orthorhombic ZrTiO4 in Pnc2, Ti_Zr^0, supercell size: 24 atoms, reference: pure elements by r²SCAN (remark: doubtful: it includes the strain energy of another functional's geometry) -> formation energy E_f 1.3 eV
tetragonal Cd3Hg2SeTe4 in I-4m2, (100) surface plane, 7.0 Å thick by PET-OMAD-S+D3(BJ) (machine-learned potential) -> surface energy 0.5 J/m2